Calculated properties

compound, symmetry, system, theory, remark, formation energy per atom [eV/atom], expt.
MnSe₂O₅, "C2/c, No. 15", -, r2SCAN+U, -, -1.23, -
BaBi2Nb2O9, I4/mmm, -, r2SCAN, -, -2.45, -
CaV0.25Mo0.75O3, Pnma, random alloy, r2SCAN+U, -, -2.70, -
InHf₃N₂, "P6₃/mmc, No. 194", -, r2SCAN, -, -1.37, -
Tl₂BiAuBr₆, "P1, No. 1", -, r2SCAN+rVV10, -, -0.71, -
Nb₁.₇₅Bi₀.₂₅O₅, "C2/c, No. 15", random substitutional alloy, r2SCAN, -, -2.62, -
DyCo₀.₇₅Ru₀.₂₅Si, "Pnma, No. 62", random substitutional alloy, r2SCAN, -, -0.74, -
Zn0.5Mg0.5GeAs2, I-42d, random alloy, r2SCAN, -, -0.29, -
Cd₀.₆₂₅Pb₀.₃₇₅S, "P6₃/mmc, No. 194", random substitutional alloy, r2SCAN+rVV10, "The cell didn't keep the structure that is given, since the atoms of one kind of site moved 0.66 Å together, its atoms lie 0.49 Å (rms) from their sites and it was strained by 34%, so its values are those of a distorted form", -0.70, -
CaLu0.5Al1.5O4, Pnma, random alloy, r2SCAN, -, -3.32, -
Hf₀.₈₅₇Cr₀.₁₄₃Se₂, "P3̄m1, No. 164", random substitutional alloy, r2SCAN+rVV10, -, -1.40, -
LaSAt, R-3m, -, r2SCAN+rVV10, -, -2.10, -
Sc6WO12, R-3, -, r2SCAN, -, -3.56, formation enthalpy -6577.2 kJ/mol
Pt₂Al₀.₇₅In₂.₂₅, "P3̄m1, No. 164", random substitutional alloy, r2SCAN, -, -0.69, -
SrRhIr, "Fd3̄m, No. 227", random substitutional alloy, r2SCAN, -, -0.31, -
In(SeH)Se, "Pc, No. 7", -, r2SCAN+rVV10, -, -0.42, -
Pb2CdO2IBr, Cm, -, r2SCAN+rVV10, -, -1.18, -
AgHgSBr, "Pmma, No. 51", -, r2SCAN+rVV10, -, -0.36, -
CuGa₂AsSe₂, "I4̄m2, No. 119", -, r2SCAN, -, -0.52, -
Ca0.2Sr0.8Ni4O8, R-3m, random alloy, r2SCAN+U, -, -1.26, -
Ta₁.₇₅Nb₀.₂₅O₅, "C2/c, No. 15", random substitutional alloy, r2SCAN, -, -3.06, -
Y₂Si₂O₇, "P2₁/m, No. 11", -, r2SCAN, -, -3.50, -
HfTi₃Se, "Pnma, No. 62", -, r2SCAN, -, -0.53, -
BaHfN₂, "P4/nmm, No. 129", -, r2SCAN, -, -1.57, -
Bi₂O₂.₈₃₃S₀.₁₆₇, "P2₁/c, No. 14", random substitutional alloy, r2SCAN, -, -1.21, -
CuSc₀.₆₃₃Ga₀.₃₆₇O₂, "R3̄m, No. 166", random substitutional alloy, r2SCAN, -, -2.17, -
Sr2MnGe2OS6, P-421m, -, r2SCAN, -, -1.47, -
LaPrMgPb, "F4̄3m, No. 216", -, r2SCAN, -, -0.44, -
GeSe₀.₆₂₅Te₀.₃₇₅, "Pnma, No. 62", random substitutional alloy, r2SCAN+rVV10, "The semilocal gap was 0.10 eV narrower at other k-points than at the end members' valleys, so the gap is too wide by about that", -0.13, -
MgBe₂S₃, "Cc, No. 9", -, r2SCAN, -, -1.31, -
ZrHTeI, R3m, -, r2SCAN+rVV10, -, -0.96, -
Al₂P₄S₁₃, "P1̄, No. 2", -, r2SCAN+rVV10, -, -0.52, -